Simulation summary

crystal; system; method; remark; reaction energy [eV]
Ge dangling bond back-bonded to three Ge atoms near the SiO2/Ge(001) interface; 1.1 Å into the Ge from interface 2, total charge 0, reaction: Ge• + H2O → Ge-OH + H; RPBE; "one path at one site in one model; the released atom ends up bonded, not free; not checked against measurements"; 1.41